Computed values

Task: estimate the HSE06 result for Si on Ga's site next to Te on P's site in zinc-blende GaP in F-43m (charge +1, spin 1/2, about C3v symmetry, nucleus: Ga with 4 P at 2.35 to 2.37 Å, 3.35 Å from the atom with the most spin, mean of 3 alike) (remark: this charge is never the stable one).
Answer: net unpaired spin inside the atomic Voronoi polyhedron 0.024 electrons, spin-up minus spin-down s occupation in the atom's PAW sphere 0.004 electrons, atomic p spin population ρp (PAW sphere) -0.001 electrons and Nd↑ − Nd↓ in the atom's PAW sphere 0.007 electrons

Task: estimate the DD-PBE0 on HSE06 geometries result for germanium on the aluminum site neighboring hafnium on the aluminum site in α-aluminum(III) oxide (charge -1, spin 1/2, about C3 symmetry, nucleus: Hf with 6 O at 2.00 to 2.17 Å, part of the defect, 2.7 Å from the atom with the most spin).
Answer: net unpaired spin inside the atomic Voronoi polyhedron 0.140 electrons

Task: estimate the HSE06 result for tungsten on the hafnium site neighboring interstitial oxygen in hafnium zirconate (HfZrO4) in Pc, #7 (polar orthorhombic phase, Hf and Zr in alternate (001) planes, charge +1, spin 1/2, about C1 symmetry, nucleus: Zr with 8 O at 2.13 to 2.46 Å, 4.4 Å from the atom with the most spin) (remark: this charge is never the stable one).
Answer: net unpaired spin inside the atomic Voronoi polyhedron 0.011 electrons, atomic p spin population ρp (PAW sphere) 0.001 electrons and Nd↑ − Nd↓ in the atom's PAW sphere 0.005 electrons

Task: estimate the r2SCAN on HSE06 geometries result for iridium on the silicon site in 4H-carborundum in P63mc, #186 (4H polytype, charge -1, spin 1, on the hexagonal site of Si, about Cs symmetry, nucleus: C with 4 Si at 1.87 to 1.89 Å, 4.77 Å from the atom with the most spin, mean of 2 alike) (remark: the ground state is unsure).
Answer: net unpaired spin inside the atomic Voronoi polyhedron 0.019 electrons

Q: What does r2SCAN on HSE06 geometries give for carbon on the oxygen site neighboring a copper interstitial defect in m-hafnium(IV) oxide (charge 0, spin 1/2, on the O site with 4 Hf at a mean 2.20 Å, about C1 symmetry, nucleus: Hf with 6 O at 2.04 to 2.31 Å and 1 C at 2.21 Å, 2.21 Å from the atom with the most spin)?
A: The net unpaired spin inside the atomic Voronoi polyhedron is 0.007 electrons.

Q: What does r2SCAN on HSE06 geometries give for vanadium on the hafnium site in zircon-type hafnium(IV) silicate (charge -1, spin 1, about Cs symmetry, nucleus: Hf with 8 O at 2.10 to 2.29 Å, 3.52 Å from the atom with the most spin)?
A: The net unpaired spin inside the atomic Voronoi polyhedron is 0.003 electrons.

Task: estimate the r2SCAN on HSE06 geometries result for oxygen on the arsenic site neighboring sulfur on the arsenic site in gallium monoarsenide (GaAs) (charge +1, spin 1/2, about Cs symmetry, nucleus: Ga with 2 As at 2.48 Å and 1 S at 2.50 Å, with the most spin) (remark: this charge is never the stable one).
Answer: net unpaired spin inside the atomic Voronoi polyhedron 0.413 electrons

Task: estimate the HSE06 result for a substitutional gold dopant neighboring a lithium interstitial defect in elemental silicon (Si) (charge +1, spin 3/2, about C3v symmetry, nucleus: Si with 3 Si at 2.34 Å and 1 Au at 2.42 Å, 2.42 Å from the atom with the most spin) (remark: the ground state is unsure).
Answer: net unpaired spin inside the atomic Voronoi polyhedron 0.276 electrons, spin-up minus spin-down s occupation in the atom's PAW sphere 0.006 electrons, atomic p spin population ρp (PAW sphere) 0.104 electrons and Nd↑ − Nd↓ in the atom's PAW sphere 0.008 electrons

Task: estimate the PBEsol on HSE06 geometries result for tantalum on the zirconium site neighboring a hydrogen interstitial defect in monoclinic zirconium(IV) oxide in P21/c, #14 (charge +1, spin 1/2, about C1 symmetry, nucleus: Zr with 7 O at 2.05 to 2.26 Å, 3.54 Å from the atom with the most spin) (remark: this charge is never the stable one).
Answer: net unpaired spin inside the atomic Voronoi polyhedron 0.012 electrons

Task: estimate the r2SCAN on HSE06 geometries result for germanium on the aluminum site neighboring hafnium on the aluminum site in aluminium nitride (AlN) (charge -1, spin 1/2, about Cs symmetry, nucleus: Al with 4 N at 1.86 to 1.90 Å, 3.33 Å from the atom with the most spin, mean of 2 alike).
Answer: net unpaired spin inside the atomic Voronoi polyhedron 0.008 electrons

Q: What does HSE06 give for Rh on Si's site in beta-Si3N4 in P63/m (charge -1, spin 1, about C1 symmetry, nucleus: Rh with 4 N at 1.91 to 2.05 Å, part of the defect and with the most spin)?
A: The net unpaired spin inside the atomic Voronoi polyhedron is 1.266 electrons, the spin-up minus spin-down s occupation in the atom's PAW sphere is 0.003 electrons, the atomic p spin population ρp (PAW sphere) is 0.055 electrons and the Nd↑ − Nd↓ in the atom's PAW sphere is 1.134 electrons.

Q: What does r2SCAN on HSE06 geometries give for Hf on La's site next to a vacancy of O in hexagonal La2O3 in P-3m1 (charge 0, spin 1/2, on the O site with 4 La at a mean 2.39 Å, about Cs symmetry, nucleus: La with 7 O at 2.36 to 2.69 Å, 3.9 Å from the atom with the most spin, mean of 2 alike) (remark: this charge is never the stable one)?
A: The net unpaired spin inside the atomic Voronoi polyhedron is 0.006 electrons.

Q: What does HSE06 give for iridium on the tin site in rutile tin(IV) oxide in P42/mnm, #136 (charge +2, spin 1/2, about D2h symmetry, nucleus: Sn with 6 O at 2.05 to 2.08 Å, 5.87 Å from the atom with the most spin, mean of 4 alike)?
A: The net unpaired spin inside the atomic Voronoi polyhedron is 0.000 electrons.

Q: What does HSE06 give for arsenic on the nitrogen site neighboring beryllium on the gallium site in gallium mononitride (GaN) (charge 0, spin 1/2, about Cs symmetry, nucleus: Ga with 4 N at 1.94 to 1.95 Å, 4.77 Å from the atom with the most spin, mean of 2 alike)?
A: The net unpaired spin inside the atomic Voronoi polyhedron is 0.008 electrons, the spin-up minus spin-down s occupation in the atom's PAW sphere is 0.002 electrons, the atomic p spin population ρp (PAW sphere) is 0.006 electrons and the Nd↑ − Nd↓ in the atom's PAW sphere is 0.003 electrons.

Task: estimate the DD-PBE0 on HSE06 geometries result for Os on Ga's site in beta-Ga2O3 in C2/m (charge +1, spin 1, on the Ga site with 6 O at a mean 2.00 Å, about Cs symmetry, nucleus: Ga with 4 O at 1.82 to 1.88 Å, 3.38 Å from the atom with the most spin, mean of 2 alike).
Answer: net unpaired spin inside the atomic Voronoi polyhedron 0.005 electrons

Task: estimate the r2SCAN on HSE06 geometries result for cobalt on the titanium site in tetragonal strontium titanium trioxide (charge -2, spin 3/2, about Ci symmetry, nucleus: Ti with 6 O at 1.82 to 2.05 Å, 3.85 Å from the atom with the most spin, mean of 2 alike) (remark: some of the distortion may be the host's own).
Answer: net unpaired spin inside the atomic Voronoi polyhedron 0.007 electrons

Task: estimate the HSE06 result for hafnium on the silicon site neighboring hafnium on the silicon site in α-quartz silicon(IV) oxide (charge -1, spin 1/2, about C1 symmetry, nucleus: Hf with 4 O at 1.95 to 1.98 Å, part of the defect and with the most spin).
Answer: net unpaired spin inside the atomic Voronoi polyhedron 0.392 electrons, spin-up minus spin-down s occupation in the atom's PAW sphere 0.011 electrons, atomic p spin population ρp (PAW sphere) 0.008 electrons and Nd↑ − Nd↓ in the atom's PAW sphere 0.215 electrons

Q: What does r2SCAN on HSE06 geometries give for silver on the zinc site neighboring a vacant zinc site in zinc monoxide (ZnO) (charge 0, spin 1/2, about Cs symmetry, nucleus: Zn with 4 O at 1.96 to 1.98 Å, 4.39 Å from the atom with the most spin, mean of 2 alike)?
A: The net unpaired spin inside the atomic Voronoi polyhedron is 0.002 electrons.

Task: estimate the r2SCAN on HSE06 geometries result for Tc on Ti's site in rutile TiO2 in P42/mnm (charge -1, spin 1, about D2h symmetry, nucleus: Ti with 6 O at 1.92 to 1.98 Å, 3.6 Å from the atom with the most spin, mean of 4 alike).
Answer: net unpaired spin inside the atomic Voronoi polyhedron 0.004 electrons

Q: What does r2SCAN on HSE06 geometries give for niobium on the silicon site in zinc-blende SiGe in F-43m, #216 (an ordered alloy, charge -1, spin 1, about Td symmetry, nucleus: Ge with 3 Si at 2.38 Å and 1 Nb at 2.53 Å, 2.53 Å from the atom with the most spin, mean of 4 alike)?
A: The net unpaired spin inside the atomic Voronoi polyhedron is 0.029 electrons.

Task: estimate the r2SCAN on HSE06 geometries result for N on Ge's site next to a vacancy of Ge in diamond-cubic Ge in Fd-3m (at the measured lattice, charge 0, spin 1/2, about Cs symmetry, nucleus: Ge with 4 Ge at 2.44 to 2.48 Å, 5.86 Å from the atom with the most spin, mean of 2 alike) (remark: probably depends on the cell's size; sensitive to the k-mesh).
Answer: net unpaired spin inside the atomic Voronoi polyhedron 0.038 electrons

Task: estimate the r2SCAN on HSE06 geometries result for a divacancy (V2) in carbon (C) in Fd-3m, #227 (charge -1, spin 1/2, about Cs symmetry, nucleus: C with 4 C at 1.54 to 1.55 Å, 2.46 Å from the atom with the most spin, mean of 2 alike) (remark: may be spin-contaminated).
Answer: net unpaired spin inside the atomic Voronoi polyhedron 0.027 electrons

Q: What does PBEsol on HSE06 geometries give for sulfur on the phosphorus site neighboring a vacant phosphorus site in indium monophosphide (InP) (charge +1, spin 1/2, about C1 symmetry, nucleus: In with 3 P at 2.56 to 2.62 Å and 1 In at 3.23 Å, 4.08 Å from the atom with the most spin) (remark: this charge is never the stable one)?
A: The net unpaired spin inside the atomic Voronoi polyhedron is 0.108 electrons.